Computed values

## Sc₁₂Ni₆Al (Im3̄)
r2SCAN meta-GGA results
formation energy: -0.36 eV atom⁻¹

## MgGaSn2 (Cmmm)
r2SCAN meta-GGA results
shortest Ga–Sn distance: 3.15 Å
shortest Mg–Sn distance: 3.15 Å

## Mg2NbGa4 (I4/mmm)
r2SCAN meta-GGA results
Nb quadrupolar coupling magnitude: 12.2 MHz
highest Nb NQR frequency: 2.03 MHz
Vzz(Ga): -9.63 ×10²¹ V/m²
Ga quadrupolar asymmetry parameter ηQ: 0.52
Ga quadrupolar coupling magnitude: 39.8 MHz
highest Ga NQR frequency: 20.8 MHz

## Rh₂Pt₈Sn (C2/m)
r2SCAN meta-GGA results
magnetic moment: 0.30 μB/atom

## YNi2Sn (P63/mmc)
r2SCAN meta-GGA results
4d-projected electron count per Y site in the occupied bands: 2.2
occupied Y 4d band center relative to the Fermi level: -2.34 eV
3d-projected electron count per Ni site in the occupied bands: 8.9
occupied Ni 3d band center relative to the Fermi level: -1.69 eV
5s-projected electron count per Sn site in the occupied bands: 1.3
occupied Sn 5s band center relative to the Fermi level: -8.23 eV

## TaBO4 (I41/amd)
GW (G0W0 from r2SCAN) results
computed bandgap energy: 5.62 eV

## La₂PtGa₈ (P4/mmm)
r2SCAN meta-GGA results
worst-axis resistivity scaling figure of merit ρ0 × λ: 37.2 ×10⁻¹⁶ Ω m²

## K4AgCl6 (P4/mnc)
r2SCAN+rVV10 results
mean Bader basin volume V_Bader of K: 20.3 Å3
mean Bader basin volume V_Bader of Ag: 16.9 Å3
mean Bader basin volume V_Bader of Cl: 32.2 Å3

## Ca₃CuAg (P2₁/m)
r2SCAN meta-GGA results
absorptive part of the interband relative permittivity at 3 eV: 3.1
absorptive part of the interband relative permittivity at 5 eV: 2.7

## K₂UAs₂Se₆ (P1̄)
r2SCAN+rVV10 results
E_hull: 51 meV/atom
cohesive energy Ec: 3.64 eV atom⁻¹
theoretical density: 4.65 g/cm3
energy of formation including the spin-orbit interaction: -0.896 eV atom⁻¹

## Zr6CoZn (I4/mmm)
r2SCAN + spin-orbit coupling results
net spin magnetization: 0.08 T

## Hf₂Mn₃Ge (R3̄m)
r2SCAN meta-GGA results
4p-projected electron count per Ge site in the occupied bands: 3.2
occupied Ge 4p band center relative to the Fermi level: -3.89 eV

## GdThPd2 (Amm2)
r2SCAN meta-GGA results
electronic DOS at the Fermi energy: 0.72 per eV per atom

## TmAuGe (P63mc)
r2SCAN meta-GGA results
real permittivity ε′ at 633 nm: 23
imaginary part of the dielectric function at 633 nm: 24

## TlZn2F5 (Cmcm)
r2SCAN meta-GGA results
shortest Zn–F distance: 2.01 Å
shortest Tl–F distance: 2.61 Å

## double perovskite CaFeTi₂O₆
r2SCAN+U results
CBM effective mass: 1.00 m₀

## Ta₂Nb₃W₃ (Immm)
r2SCAN meta-GGA results
mean Bader basin volume V_Bader of Ta: 16.8 Å3
mean Bader basin volume V_Bader of Nb: 14.8 Å3
mean Bader basin volume V_Bader of W: 19.7 Å3

## C₁₉H₁₁Cl₂MnN₃ (P1̄)
r2SCAN+rVV10 shifted to the HSE06 gap results
index of refraction at 26° to the a-axis for a wavelength of 589 nm: 1.59
refractive index n at 10° from [010] (λ = 589 nm): 2.13
589 nm refractive index for polarization 32° off the c-axis: 2.29

## C₁₀H₁₂BrNO₃ (P2₁)
HSE06 hybrid DFT results
computed Eg (direct): 4.39 eV
computed electronic band gap Eg with SOC included: 4.37 eV

## Li₃ReO₄ (P2/c)
r2SCAN meta-GGA results
valence-band hole effective mass at an angle of 6° to c: 0.51 m₀
valence-band hole effective mass at an angle of 6° to the reciprocal axis a*: 2.6 m₀
hole effective mass along [010]: 2.8 m₀

## La2Pt3ZnAl4 (P-4m2)
r2SCAN meta-GGA results
remark: metallic, and in good metals electrons carry most of the heat
B/G: 4.55
speed of sound (longitudinal): 4.10 km s⁻¹
shear-wave speed cs: 1.69 km s⁻¹
average sound velocity: 1.91 km s⁻¹
Debye characteristic temperature: 211 K
κ_min: 0.57 W m-1 K-1

## Ga4BiAs3 (P-43m)
r2SCAN+rVV10 results
Ga 4s contribution to N(EF) in states per eV per Ga atom: 0.00
Ga 4p contribution to N(EF) in states per eV per Ga atom: 0.00
Bi 6s contribution to N(EF) in states per eV per Bi atom: 0.00
Bi 6p contribution to N(EF) in states per eV per Bi atom: 0.003
As 4s contribution to N(EF) in states per eV per As atom: 0.00
As 4p contribution to N(EF) in states per eV per As atom: 0.002

## KAlTiO₄ (P31c)
r2SCAN meta-GGA results
electron effective mass in the ab plane: 1.2 m₀
effective electron mass in the c direction: 0.76 m₀

## CdC2O4·3H2O (P-1)
r2SCAN+rVV10 results
effective mass of electrons in the layer plane: 6.2 m₀
conduction-band density-of-states effective mass: 11 m₀
effective density of states for electrons at T = 300 K: 9.2e+20 cm^-3
E_CB2 − E_CB1: 0.07 eV
hole effective mass: 6.0 m₀
hole effective mass parallel to the layers: 4.6 m₀

## Ag(O₂)₂F (C2/m)
HSE06 hybrid DFT results
computed Eg (direct): 2.49 eV

## CsRuInH6 (P312)
r2SCAN shifted to the HSE06 gap results
absorption threshold for vertical transitions at α = 1 μm⁻¹: 3.35 eV
computed absorption threshold measured from the band-gap energy: 0.02 eV
absorption threshold for vertical transitions at α = 10 μm⁻¹: 3.75 eV
linear absorption coefficient (direct transitions, 589 nm): 0.00 per μm
ideal solar cell efficiency for a 0.5 μm thick absorber with direct absorption only: 1.9 %

## LiCa₂PuTe₄ (P2/m)
r2SCAN+rVV10 results
cell volume per atom: 31.0 Å^3/atom

## La₁₃Gd₃O₂₄ (C2)
r2SCAN meta-GGA results
mean Bader basin volume V_Bader of La: 20.0 Å3
mean Bader basin volume V_Bader of Gd: 15.9 Å3
mean Bader basin volume V_Bader of O: 17.0 Å3

## BiAs₃Se₆ (P2₁/m)
r2SCAN+rVV10 results
electron effective mass along b: 0.13 m₀
electron effective mass m* along a direction tilted 9° from the reciprocal axis a*: 0.38 m₀
electron m* at 9° relative to the c axis: 1.4 m₀

## Mn2Te2Se (R-3m)
r2SCAN+rVV10 results
lightness (L*): 68
CIELAB a*: 3
colour coordinate b*: 9
C* (CIELAB color): 9

## Yb₂Zn₁₇ (R3̄m)
r2SCAN meta-GGA results
Drude plasma frequency: 3.92 eV
r.m.s. Fermi speed: 4.53 ×10⁵ m/s
product of resistivity and mean free path: 15.7 ×10⁻¹⁶ Ω m²
smallest principal plasma frequency: 3.90 eV
ωp,max: 3.96 eV
product of bulk resistivity and mean free path (ρ0λ) along the optimal axis: 15.1 ×10⁻¹⁶ Ω m²

## stannite-type Cu₂ZnSiSe₄
r2SCAN meta-GGA results
electron effective mass in the ab plane: 0.13 m₀
effective electron mass in the c direction: 0.16 m₀